r2SCAN run on trigonal Al3Ni2 [P-3m1], point defect Nb_Al, the lowest of the inequivalent sites finished: QTAIM atomic charge q(Nb) = 1.07 e, μ(Nb) = 0 μB, relaxation volume = 5.9 Å³, minimum Nb-Ni distance = 2.44 Å, minimum Nb-Al distance = 2.81 Å
r2SCAN+rVV10 run on one Nb adatom on free-standing monolayer 1T-PtSe2 with one Pt vacancy, where it lands from below finished: Bader effective charge of Nb, positive for electron loss = 1.58 e, Hirshfeld spin moment of Nb = 0.64 μB, spin moment of the whole cell (N↑ − N↓) = 1 μB, minimum Nb–Se distance = 2.49 Å, minimum Nb–Pt distance = 2.96 Å
r2SCAN run on RuAl [Pm-3m], Nb migration by the vacancy mechanism, starting from Nb on Ru's site and a vacancy of Ru, whose lowest pair has Nb moved to Al's site finished: QTAIM charge of Nb in the ground-state configuration = 1.18 e, magnetic moment of the niobium atom in the minimum-energy configuration = 0 μB, relaxation volume in the lowest-energy state = 5.2 Å³, d_min(Nb-Ru) in the lowest-energy configuration = 2.52 Å, d_min(Nb-Al) in the lowest-energy configuration = 2.76 Å